r²SCAN+D3(BJ)-ATM predicts that a Pt_{Si}⁰ center (site 1 of 2) in rhombohedral GePt2SiTi2 (R3m) (48-atom cell, from the pure elements) (remark: doubtful: it includes the strain energy of another functional's geometry) has an E_f of 2.61 eV.

GGA-PBEsol gives Pd4Ni4SnGe3 (Fmm2) a vL (polycrystal) of 4.832 km/s, a transverse sound velocity vt of the polycrystalline aggregate of 2.063 km/s and a Debye temperature from elastic wave velocities of 288.8 K.

MACE-MPA-0 (machine-learned potential) gives a neutral Sr-on-Cu antisite (site 2 of 2) in SrCu3O4 (Cmmm) (32-atom cell, from the pure elements) an E_f of -3.58 eV.

r²SCAN+D3(BJ)-ATM gives Br substituting for S in CsYbS2 (P63/mmc) (1 in 16) an energy of substitution of -1.45 eV.

r²SCAN gives a V_{In}⁰ center (site 1 of 2) in rhombohedral HfIn2MgO6 (R3) (40-atom cell, from the pure elements) an E_f of 8.43 eV.

GGA-PBEsol predicts that rhombohedral ordered PbSe0.625Te0.375 (R-3m) has a calculated width of the largest electronic gap close to EF of 0.354 eV and a calculated highest occupied to lowest unoccupied eigenvalue gap of 0.354 eV.

r²SCAN predicts that the (100) surface of CaZrP (P4/nmm) (18.5 Å film) has an electronic density of states near the Fermi level (within about 0.2 eV) of 0.492 states/eV per atom.

r²SCAN+D3(BJ)+SOC gives a V_{P}⁰ center (next to 2 Ga and 2 In) in monoclinic GaIn3P2Sb2 (Pm) (32-atom cell) an electronic density of states near the Fermi level (within about 0.4 eV) of 0.179 states/eV per atom.

r²SCAN predicts that Li substituting for Ti (7-fold site) in Ti5Te4 (I4/m) (1 in 15) has a length of lattice vector a of 10.21 angstrom, a lattice constant c of 3.796 angstrom, a ⟨dNN⟩ (dopant site, 7-fold coordination) of 2.859 angstrom and a change in cell volume per atom of 1.382 %.

HSE predicts that a (010)-oriented surface of orthorhombic Cr4Ni (Fmmm) (7.7 Å film) (remark: doubtful: it includes the strain energy of another functional's geometry) has a γ_surf of 3.32 J/m2.

PET-OMat-S (machine-learned potential) predicts that tetragonal CoFeHfSi2 (I-4m2) has a bulk elastic modulus of 189 GPa.

GGA-PBEsol predicts that a Li_{i}⁰ center in trigonal CaF6InV (P312) (27-atom cell) (remark: doubtful) has a calculated width of the largest electronic gap close to EF of 2.339 eV.

r²SCAN+rVV10 predicts that a Fe_{Te} center (site 5 of 5) in rhombohedral In7Te10 (R32) (1 in 20) has a net spin magnetization integrated over the cell of 2 μB and a largest local spin magnetic moment μ_spin of 3.048 μB.

HSE predicts that a free-standing 2D crystal of orthorhombic ordered GeSe0.5Te0.5 (Pmc21) (2 layers) (remark: doubtful: the cells may differ in a second way, such as a distortion that only some of them made, so their differences needn't come from the stated change) has a VBM depth below vacuum of 4.43 eV.

GGA-PBEsol predicts that monoclinic GeNi3Si2 (P21/m) has an electronic density of states near the Fermi level (within about 0.4 eV) of 0.322 states/eV per atom.

r²SCAN predicts that a V_{Ni}⁰ center (site 2 of 4) in tetragonal CuNi9Si2 (P4/mmm) (48-atom cell) has an electronic density of states near the Fermi level (within about 0.4 eV) of 0.800 states/eV per atom, a spin polarization near the Fermi level of -42.50 %, a net spin magnetization integrated over the cell of 10.5 μB and a largest local spin magnetic moment μ_spin of 0.604 μB.